{"compound": "Pt3Ag2", "space_group": "R-3m", "method": "r²SCAN+rVV10", "heat of formation [eV per atom]": -0.04}
{"compound": "NiGeO3", "space_group": "R-3", "system": "temperature: 300", "method": "r²SCAN+U", "remark": "without scattering by spins", "lattice thermal conductivity along the most conductive direction at 300 K (BTE, r2SCAN+U) [W m⁻¹ K⁻¹]": 18.86, "orientation-averaged κ_ph at 300 K with all elements monoisotopic (Boltzmann transport, r2SCAN with a Hubbard U correction) [W m⁻¹ K⁻¹]": 18.49, "κ_ph,a (300 K, r2SCAN+U BTE) [W m⁻¹ K⁻¹]": 18.86, "b-axis lattice thermal conductivity κ_l at T = 300 K from Boltzmann transport theory at the r²SCAN+U level [W m⁻¹ K⁻¹]": 18.86, "phonon thermal conductivity in the c direction at 300 K from the BTE with r2SCAN+U force constants [W m⁻¹ K⁻¹]": 16.45}
{"compound": "CuMnCl3", "space_group": "R-3", "method": "r²SCAN+U+rVV10", "Γ_4ph/Γ_total of heat-carrying phonons at 300 K (r2SCAN+U, BTE) [%]": 13.0, "Λ_50 (r2SCAN+U phonon BTE, 300 K) [nm]": 29.3}
{"compound": "Nb2AlB6", "space_group": "P6/mmm", "method": "r²SCAN+rVV10", "magnetization M [μ_B/atom]": 0.00}
{"compound": "Ba4In2Te2Se5", "space_group": "Imm2", "system": "temperature: 600, bands: hse06, carriers: electrons, doping: 19", "method": "r²SCAN's bands fitted to HSE06's (with spin-orbit coupling)", "HSE06+SOC band gap of the bands used [eV]": 1.98}
{"compound": "ZrNbO4(20-1) surface", "space_group": "C2/m", "method": "r²SCAN+rVV10", "valence band maximum below the vacuum level [eV]": 4.39}
{"compound": "Ra5Ta4O15", "space_group": "P-3m1", "method": "HSE06", "calculated band-gap energy [eV]": 4.68}
{"compound": "Sc6O5", "space_group": "C2/m", "method": "r2SCAN", "relative spread of the superconducting gap Δ_k across the Fermi surface in r2SCAN [%]": 29, "coherence length ξ of the defect-free superconductor calculated with the r2SCAN functional [nm]": 27, "r2SCAN London penetration depth λ_L in the clean limit [nm]": 83, "λ⟨ω²⟩ (r2SCAN) [meV²]": 740, "logarithmic average phonon frequency ω_log [meV]": 26.5}
{"compound": "CaIn2P2", "space_group": "P6_3/mmc", "method": "r²SCAN+rVV10", "r2SCAN Boltzmann-transport lattice thermal conductivity κ_l along the best-conducting direction at 300 K [W m⁻¹ K⁻¹]": 6.91}
{"compound": "Y4P3", "space_group": "R-3m", "method": "rev-vdW-DF2", "magnetization M [μ_B/atom]": 0.00}
{"compound": "chalcopyrite-type CuPN2", "method": "phonons at Γ and the response to a field (r²SCAN)", "low-frequency dielectric constant used as input to AMSET": 10.3, "effective polar optical phonon energy ħω_po [meV]": 94}
{"compound": "Ca5Cr2N7", "space_group": "P-1", "method": "r2SCAN", "static dielectric constant": 15.6}